{"compound": "gaseous Ni(iPr-amd)", "system": "name: (N,N'-diisopropylacetamidinato)nickel", "method": "binary-encounter-Bethe (BEB) theory on Hartree-Fock orbitals with an ωB97M-V threshold", "remark": "not checked against measurements; Hartree-Fock's electronic state may differ from DFT's", "Maxwellian electron-impact ionization rate coefficient at Te = 2 eV [m³/s]": 9.3e-16, "Maxwellian electron-impact ionization rate coefficient at Te = 3 eV [m³/s]": 5.7e-15, "Maxwellian electron-impact ionization rate coefficient at Te = 5 eV [m³/s]": 3.4e-14, "Maxwellian electron-impact ionization rate coefficient at Te = 10 eV [m³/s]": 1.8e-13}